Calculations on the first intermediate in the aqueous cleavage of the Ge-O bond of Ge(OH)3-OGeH3 (a cluster model of GeO2) by F⁻ (3 further explicit waters, etchant at 1 mol/L, associative path; at this point: adduct) with B3LYP-D4/C-PCM yield a Ge-O distance (bond to the leaving group) of 1.856 Å, a Ge-F distance (new bond) of 1.890 Å and an angle between the new bond and the bond to the leaving group of 178 degrees.